Task: estimate the rev-vdW-DF2 result for F in place of one Zr atom 4.3 Å below the Si-terminated ZrSi2(021) surface (axes c < a < b, F relaxes off the site).
Answer: distance from the fluorine atom to its nearest zirconium neighbor 2.20 Å